First-principles data

| Crystal | Symmetry | Method | Average electron effective mass [m0] |
|---|---|---|---|
| Mg4Al6O12S | I-43m | AM05 | 0.39 |